DFT results

O-site N dopant in a-InGaZnO$_{4}$, O site, original bond lengths Ga–O 1.85 Å, Zn–O 2.05 Å, In–O 2.16 and 2.55 Å by DD-PBE0 (remark: a learned potential made the glass; not checked against measurements, and a related check on crystals missed; a single hole may be bound too weakly; one site in one model) -> transition level ε(+1/0) measured down from the CBM 1.29 eV, transition level ε(0/-1) measured down from the CBM 1.19 eV, transition level ε(+1/0) measured from the VBM 2.04 eV, transition level ε(0/-1) measured from the VBM 2.14 eV